transition-state theory with Eckart tunneling on CCSD(T)//ωB97X-D3(BJ) predicts that the addition reaction OsO$_4$ + H$_2$ → OsO$_2$(OH)$_2$ in the gas phase (remark: not checked against measurements; may be far slower at low pressure; its basis overbinds saddles with such heavy atoms, so the barrier is probably too low) has a log10 of the rate constant in cm³ molecule⁻¹ s⁻¹ (100 °C, high-pressure limit) of -26.4, a log10 of the rate constant in cm³ molecule⁻¹ s⁻¹ (200 °C, high-pressure limit) of -23.4, a log10 of the rate constant in cm³ molecule⁻¹ s⁻¹ (300 °C, high-pressure limit) of -21.4 and a log10 of the rate constant in cm³ molecule⁻¹ s⁻¹ (400 °C, high-pressure limit) of -19.9.